r2SCAN+rVV10 predicts that a free-standing HfO$_2$ slab (parent phase: monoclinic P21/c, orientation: (-101), cation layers: 16) (before adsorption) (remark: not checked against measurements) has a surface energy (mean of both faces) of 1.85 J/m², an energy relative to the bulk monoclinic (P21/c) phase of 250.2 meV per cation and a magnitude of the difference between its faces' vacuum levels of 0.00 eV.
PBEsol ΔSCF on r2SCAN+rVV10 geometries gives a surface Al atom (bonded to 3 O, and to Cl of the adsorbate; 0.4 Å above the adsorbate-free surface's top heavy atom; one of 3 alike) beside intact adsorbed HfCl4 on bare α-Al2O3(0001) (coverage 0.73 per nm²) (remark: its lab check passed, but had no case like this; its calibration, in a metal, may not carry over; at best metastable, as a reacted form is lower) a core-level Al 2p3/2 binding energy (from the vacuum level of the adsorbate-free surface, calibrated to one measured line) of 78.94 eV.
r2SCAN + T-matrix and Boltzmann transport gives a H atom occupying an As lattice site in InAs (charge state +2, off-site H (interstitial–vacancy-like), free-carrier scattering neglected, defect concentration 1×10²⁰ cm⁻³) (remark: this method missed its lab check on dopants that give free carriers; the defect's scattering is probably a little low; the host's gap nearly or wholly closes in this functional) a reduction of the lattice thermal conductivity at 300 K of 65 % and an added thermal resistivity at 300 K of 77 m K/kW.
scalar-relativistic LDA predicts that the isolated neutral N–Mo diatomic system (lowest electronic state found, head-on collision, vs. center-of-mass energy) (remark: not checked against measurements) has a distance of closest approach (at 1000 eV) of 0.4185 Å and a distance of closest approach (at 3000 eV) of 0.2717 Å.
optB88-vdW//rev-vdW-DF2 gives H$_2$* + I* → HI* + H* on TiN (100), mixed N–Ti terminated surface (remark: the same calculation in rev-vdW-DF2 missed its lab check; no saddle, and the path may rise further; the top lies below the separated reactants or products) an energy of the proposed path's top above the separately adsorbed reactants of 1.83 eV.
transition-state theory on rev-vdW-DF2//r2SCAN+rVV10 predicts that HfCl4 adsorbed on a full inhibitor layer of methanesulfonic acid (bound by MeSO3H + OH* → CH3SO3* + H2O; 3.4 per nm²), less one molecule per cell, on amorphous SiO2 with 4.1 OH per nm² (1.45 nm² cell, gas at 10 Pa) (remark: not checked against measurements; one patch of a glass that a learned potential made; the slab has a lower form; with estimated vibrations) has a log10 of the equilibrium fractional coverage by the intact molecule, ignoring reactions (250 °C) of -5.2.
ωB97M-V//ωB97X-D3(BJ) predicts that gaseous MnCl(CO)5 (name: pentacarbonylchloromanganese) has a Mn 3d share of the extra electron's orbital in the relaxed anion of 38 %, a C 2p share of the extra electron's orbital in the relaxed anion of 23 %, a Cl 3p share of the extra electron's orbital in the relaxed anion of 17 %, a O 2p share of the extra electron's orbital in the relaxed anion of 11 %, a C 2s share of the extra electron's orbital in the relaxed anion of 6 % and a share of the extra electron's orbital in the relaxed anion that lies outside the free atoms' occupied shells of 4 %.
transition-state theory on RPBE//r2SCAN+rVV10 gives the reaction SiH3Cl(g) → SiH3* + Cl* (dissociative adsorption) at two neighbouring rebonded atoms at a step's foot (bare Si and bare Si) on stepped silicon (001)-(2×1) surface, rebonded SB edge structure, all other surface sites capped by H (periodic surface cell, 4.73 nm²) (remark: r2SCAN+rVV10 missed its lab check on barriers) a log10 of the rate of crossing the barrier in s⁻¹ (from the gas at 1 Torr, per free site, 400 °C) of -1.0, a log10 of the rate of crossing the barrier in s⁻¹ (from the gas at 1 Torr, per free site, 600 °C) of -0.3, a log10 of the rate of crossing the barrier in s⁻¹ (from the gas at 1 Torr, per free site, 800 °C) of 0.3 and a log10 of the rate of crossing the barrier in s⁻¹ (from the gas at 1 Torr, per free site, 1000 °C) of 0.7.
DFT (r2SCAN) predicts that an O atom (bonded to 2 In, 1 Ga and 1 Zn; 3.77 Å from the defect) at an O vacancy (charge +2; the missing O was bonded to 2 In, 1 Ga and 1 Zn; nearest metals In at 2.3 Å, Zn at 2.4 Å, In at 2.5 Å, Ga at 2.8 Å and Zn at 3.3 Å) in non-crystalline InGaZnO$_4$ (remark: not checked against measurements; a learned potential made the glass; without the cell's charged background, about 0.2 eV higher per unit of positive charge; with the core hole its sign may differ) has an initial-state O 1s binding-energy shift (relative to its element's mean in the defect-free film) of 0.81 eV and an initial-state O 1s binding-energy shift (relative to the same atom without the defect) of 0.19 eV.
transition-state theory on PBEsol with r2SCAN+rVV10's prefactor gives a single Cu self-adatom on Cu(110) under 1.5% biaxial tension (remark: not checked against measurements) a rate per path of hopping in the second easiest direction (25 °C) of 1.3e-10 s⁻¹, a rate per path of hopping in the second easiest direction (100 °C) of 4.1e-06 s⁻¹, a rate per path of hopping in the second easiest direction (250 °C) of 0.56 s⁻¹ and a rate per path of hopping in the second easiest direction (400 °C) of 390 s⁻¹.
r2SCAN + a Boltzmann size-effect model predicts that Au (single-crystalline, (110) top surface, in-plane current with I ⟂ [1-10], specularity parameter p = 0 at all surfaces) (remark: not checked against measurements) has a square-wire resistivity at 295 K (5 nm wide) of 23.2 μΩ cm, a square-wire resistivity at 295 K (10 nm wide) of 12.9 μΩ cm and a square-wire resistivity at 295 K (20 nm wide) of 7.68 μΩ cm.
r2SCAN+rVV10 gives the etch step *RuO + *Cl → RuOCl(g) (the Ru is an adatom, and takes Cl from the terrace) on Ru(0001) with 1.0×10¹⁴ cm⁻² Cl adsorbed on the terrace (1.01 nm^2 surface supercell) a zero-point correction to the activation barrier of -0.02 eV.
LAK gives PbIn$_4$Sr$_3$ [Cmcm] (r²SCAN geometry, a < b < c setting) a ballistic conductance per area (across the (001) plane) of 0.0667 ×10¹⁵ S/m², a ballistic conductance per area (across the (100) plane) of 0.130 ×10¹⁵ S/m², a ballistic conductance per area (across the (010) plane) of 0.0891 ×10¹⁵ S/m², a ballistic conductance per area (across the (110) plane) of 0.125 ×10¹⁵ S/m², a ballistic conductance per area (across the (101) plane) of 0.126 ×10¹⁵ S/m² and a ballistic conductance per area (across the (011) plane) of 0.0846 ×10¹⁵ S/m².
ωB97M-V//ωB97X-D3(BJ) predicts that gaseous GaPh (name: phenylgallium) (remark: not checked against measurements) has an adiabatic ionization energy of 7.66 eV.
harmonic transition-state theory on RPBE//rev-vdW-DF2 gives the reaction Si3H8* + I* → SiH3SiH2SiH2* + HI* on Sc/Si-terminated ScSi(010) (axes c < a < b) (remark: the program warned about an electronic state; only an estimate, as no saddle converged) a log10 of the forward rate constant in s⁻¹ (200 °C, per site at unit coverages) of -13.1, a log10 of the forward rate constant in s⁻¹ (300 °C, per site at unit coverages) of -8.4, a log10 of the forward rate constant in s⁻¹ (400 °C, per site at unit coverages) of -5.1 and a log10 of the backward rate constant in s⁻¹ (300 °C, per site at unit coverages) of 7.0.
DFT (r2SCAN) predicts that an In atom (bonded to 6 O; 3.89 Å from the defect) at an O vacancy (charge +2; the missing O was bonded to 1 In and 3 Zn; nearest metals Zn at 2.1 Å, In at 2.2 Å, Zn at 2.3 Å, Zn at 2.4 Å and In at 3.4 Å) in amorphous In-Zn-O with In:Zn = 1:3 (remark: such values missed their lab check, which had only other elements; a learned potential made the glass; includes a lasting rearrangement of the glass) has a quadrupole coupling C_Q of ¹¹⁵In of -117 MHz and a field-gradient asymmetry η of 0.62.
r2SCAN+rVV10 predicts that Ca-doped antipolar orthorhombic Pbca ZrO$_2$ with 3.12% Ca on the cation sites and 1.56% charge-compensating O vacancies on the O sites (film constrained in plane to the (111) net of the polar phase, biaxially strained by +3%, own lowest-energy orientation, alloy modeled by one Zr$_{31}$CaO$_{63}$ SQS) (remark: not checked against measurements) has an energy relative to the polar Pca21 film of 8.1 meV per formula unit.
TASK gives an O vacancy near the interface of amorphous SiO2 on amorphous InGaZnO4 (model 2) (0.5 Å into the amorphous SiO2 from interface 2) (remark: one site in one model; includes a wider rearrangement of the stack; the same calculation in HSE06 missed its lab check) a transition level above valence band of amorphous InGaZnO4 (+2/0) of 1.59 eV.
transition-state theory on r2SCAN+rVV10 gives butylphosphonic acid adsorbed on amorphous WO$_3$ slab with a surface OH density of 4.1 per nm², modeling the native oxide on tungsten (1.46 nm² supercell, gas pressure 10 Pa) (remark: not checked against measurements; one patch of a glass that a learned potential made) a log10 of the equilibrium fractional coverage by the intact molecule, ignoring reactions (250 °C) of -0.2.
r2SCAN+rVV10 gives Al,Y-codoped m-ZrO$_2$ (P21/c), 3.12% Al and 3.12% Y per cation site, compensating V_O on 1.56% of O sites (no applied stress, one SQS realization with cell contents Zr$_{30}$AlYO$_{63}$) (remark: not checked against measurements) a mean optical permittivity of 4.80.
B2GP-PLYP-D3(BJ)//ωB97X-D3(BJ) gives gaseous Mo(NMe2)4 (name: tetrakis(dimethylamido)molybdenum) (remark: not checked against measurements; the ion is at best metastable) an adiabatic electron affinity of -0.41 eV and an anion vertical detachment energy of 0.25 eV.
optB88-vdW//r2SCAN+rVV10 predicts that the reaction Ru(tmm)(CO)3 → C7H5O3Ru* + H* (by C-H scission; Ru(tmm)(CO)3 = tricarbonyl(trimethylenemethane)ruthenium) at a full inhibitor layer of ethanol (bound by EtOH → C2H5O* + ½ H2; 4.2 per nm²), less one molecule per cell, on clean Pt(111) (simulation cell cross-section 1.67 nm²) (remark: not checked against measurements) has a transition-state energy (relative to the separated reactants) of 0.62 eV, an activation barrier (from the adsorbed state) of 1.41 eV, a shift of the transition-state energy by the inhibitor (inhibited less uninhibited surface, each at its best site) of 2.83 eV and a reaction energy (from the separated reactants to the adsorbed products) of 0.18 eV.
ωB97M-V//ωB97X-D3(BJ) predicts that dissociative electron attachment to gas-phase ReO$_3$F yielding F⁻ and ReO$_3$ (remark: not checked against measurements) has a thermochemical threshold energy at 0 K of 2.01 eV.
transition-state theory on rev-vdW-DF2//r2SCAN+rVV10 gives isopropoxodimethylaluminium adsorbed on a full inhibitor layer of aniline (bound by aniline → C6H6N* + ½ H2; 2.0 per nm²) on clean W(110) (1.48 nm² supercell, gas pressure 10 Pa) (remark: not checked against measurements; with estimated vibrations) a log10 of the equilibrium fractional coverage by the intact molecule, ignoring reactions (250 °C) of -2.0.